First-principles data

orthorhombic MoC (molybdenum monocarbide) (Cmcm), lattice fixed to that of MoB; DFT-HSE06; lowest optical-branch frequency at the BZ center (negative for an imaginary mode) 127.8 cm^-1
tetragonal BaPdGe3 (I4mm), at 2 GPa; MACE-MPA-0 (machine-learned potential); lowest optical-branch frequency at the BZ center (negative for an imaginary mode) 84.82 cm^-1
hexagonal Mg3Pd2Ag3 (P-62m); SevenNet-0 (machine-learned potential); lowest optical-branch frequency at the BZ center (negative for an imaginary mode) 37.88 cm^-1
monoclinic HfZr2N (C2), under uniaxial strain of -0.5% in the [100] direction; DFT-PBEsol; lowest optical-branch frequency at the BZ center (negative for an imaginary mode) 83.75 cm^-1